Calculated properties

crystal & space group & system & theory & remark & largest single-site spin moment (m$_{max}$) [μ_B] \\
\hline
CrPt$_{3}$Se$_{8}$ & P2/m & - & DFT-HSE06 & - & 3.106 \\
MgZnSn$_{4}$O$_{10}$ & Amm2 & $\mathrm{Ga_{Sn}}$ (site 1 of 2), site fraction 1/12 & DFT-PBE & - & 0.117 \\
Bi$_{3}$SbSe$_{2}$Te$_{4}$ & Cm & $\mathrm{Mn_{Bi}}$ (site 3 of 3), site fraction 1/9 & PBE+D3(BJ) & - & 3.797 \\
LiMnNbO$_{4}$ & P4$_{3}$22 & $\mathrm{N_{O}}$ (site 1 of 2), site fraction 1/16 & DFT-PBE & doubtful & 4.380 \\